First-principles data

r2SCAN+rVV10 predicts that the reaction Si-Si + H2 → Si-H + H-Si of one molecule with one Si-Si bond in silicon (amorphous, hydrogenated, 10 at.% H, cell formula H$_{12}$Si$_{108}$) (reaction at one typical bond 2.36 Å long, with 4 Si around the attacked silicon and 4 Si around the outgoing one, whose remaining bonds lie 88°, 102° and 111° from the reacting bond) (remark: a learned potential made the glass; some cells of the glass have a lower form) has a zero-point correction ΔE$_{ZPE}$ for the intact molecule adjacent to the bond before reaction (vs. isolated molecule and pristine glass) of 0.09 eV.

r2SCAN+rVV10 predicts that the reaction Si-CH3 + CH3OH → Si-OCH3 + CH4 of one molecule with one Si-CH3 bond in OSG network (SiCOH) of composition Si$_{27}$C$_{18}$O$_{45}$H$_{54}$ with 1.5 silicon atoms per CH3 group (one representative site, d(Si–C) = 1.85 Å, attacked Si bound to 3 O + 1 C, leaving C to 3 H + 1 Si, ∠Si–C–X = 111°, 111°, 111°) (remark: the glass is a bond-switching model) has a zero-point correction ΔE$_{ZPE}$ for the intact molecule adjacent to the bond before reaction (vs. isolated molecule and pristine glass) of 0.08 eV, a zero-point energy (ZPE) contribution to the transition state energy, referenced to the isolated molecule and the empty glass of -0.06 eV and a change in zero-point energy on reaction, from the free gas and the empty glass to the reacted glass and the free by-product of -0.02 eV.

r2SCAN+rVV10 gives the reaction S-S + HF → S-F + H-S of one molecule with one S-S bond in a-GeS$_2$ (at one 2.05 Å bond picked for a low transition state and as typical, with the attacked S bonded to 1 S and 1 Ge, and the leaving S to 1 S and 1 Ge at an angle of 100° to the bond) (remark: a learned potential made the glass) a zero-point correction ΔE$_{ZPE}$ for the intact molecule adjacent to the bond before reaction (vs. isolated molecule and pristine glass) of 0.05 eV and a ΔE$_{ZPE}$ for the reaction (starting from the free gas and the empty glass) of 0.01 eV.

r2SCAN+rVV10 predicts that the reaction Si-H + NH3 → Si-NH2 + H2 of one molecule with one Si-H bond in hydrogenated amorphous silicon carbonitride (SiCN:H) with 39% H (modelled as Si36N22C28H54) (at one 1.49 Å bond picked for a low product, with the attacked Si bonded to 1 H, 2 N and 1 C, and the leaving H to 1 Si) (remark: the glass is a bond-switching model) has a zero-point correction ΔE$_{ZPE}$ for the intact molecule adjacent to the bond before reaction (vs. isolated molecule and pristine glass) of 0.09 eV and a change in zero-point energy on reaction, from the free gas and the empty glass to the reacted glass and the free by-product of -0.18 eV.

r2SCAN+rVV10 gives the reaction Si-O + NH3 → Si-NH2 + H-O of one molecule with one Si-O bond in carbon-doped oxide (SiCOH) with one CH3 for every three Si (amorphous Si$_{30}$C$_{10}$O$_{55}$H$_{30}$ model) (single reaction site picked for a low TS: breaking bond 1.63 Å, first shell of attacked Si 4 O, first shell of leaving O 2 Si, angle at leaving atom 126°) (remark: the glass is a bond-switching model) a zero-point correction ΔE$_{ZPE}$ for the intact molecule adjacent to the bond before reaction (vs. isolated molecule and pristine glass) of 0.04 eV, a zero-point energy (ZPE) contribution to the transition state energy, referenced to the isolated molecule and the empty glass of 0.05 eV and a ΔE$_{ZPE}$ for the reaction (starting from the free gas and the empty glass) of 0.08 eV.

r2SCAN+rVV10 predicts that the reaction Si-O + H2 → Si-H + H-O of one molecule with one Si-O bond in organosilicate glass (SiCOH) with 25% of the bridging O atoms replaced by CH$_2$ (Si$_{32}$C$_{16}$O$_{48}$H$_{32}$ supercell) (single typical site: bond length 1.63 Å, Si under attack with 4 O neighbors, departing O with 2 Si neighbors and a bond angle of 144°) (remark: the glass is a bond-switching model) has a zero-point correction ΔE$_{ZPE}$ for the intact molecule adjacent to the bond before reaction (vs. isolated molecule and pristine glass) of 0.02 eV, a zero-point energy (ZPE) contribution to the transition state energy, referenced to the isolated molecule and the empty glass of 0.13 eV and a ΔE$_{ZPE}$ for the reaction (starting from the free gas and the empty glass) of 0.26 eV.

r2SCAN+rVV10 gives the reaction Si-O + H2O → Si-OH + H-O of one molecule with one Si-O bond in a-SiO$_2$ after densification (for one 1.64 Å Si–O bond selected for low product energy, attacked Si coordinated by 4 O, leaving O by 2 Si, Si–O–Si angle 123°) (remark: the glass is a bond-switching model) a zero-point correction ΔE$_{ZPE}$ for the intact molecule adjacent to the bond before reaction (vs. isolated molecule and pristine glass) of 0.15 eV, a zero-point energy (ZPE) contribution to the transition state energy, referenced to the isolated molecule and the empty glass of 0.02 eV and a ΔE$_{ZPE}$ for the reaction (starting from the free gas and the empty glass) of 0.11 eV.

r2SCAN+rVV10 gives the reaction P=O + H2O → P(OH)-OH of one molecule with one P=O bond in amorphous Si$_{28}$B$_6$P$_4$O$_{75}$ (BPSG, 3 B : 2 P : 14 Si) (for one 1.45 Å P=O bond chosen for a low-energy transition state, attacked P bonded to 4 O, double-bonded O to 1 P) (remark: the glass is a bond-switching model; other bonds change too) a zero-point correction ΔE$_{ZPE}$ for the intact molecule adjacent to the bond before reaction (vs. isolated molecule and pristine glass) of 0.13 eV.